Calculations on a Ga atom (bonded to 4 O; 3.31 Å from the defect) at an O vacancy (charge +2; the missing O was bonded to 1 In, 1 Ga and 1 Zn; nearest metals Zn at 2.0 Å, Ga at 2.3 Å, In at 2.5 Å, Ga at 3.1 Å and Ga at 3.3 Å) in amorphous InGaZnO4 with DFT-r2SCAN (remark: not checked against measurements; a learned potential made the glass; without the cell's charged background, about 0.2 eV higher per unit of positive charge; with the core hole its sign may differ) yield an initial-state ΔBE(Ga 1s) vs. the Ga mean in the defect-free film of -0.12 eV and an initial-state contribution to the Ga 1s binding energy shift, referenced to the same atom with no defect present of 0.01 eV.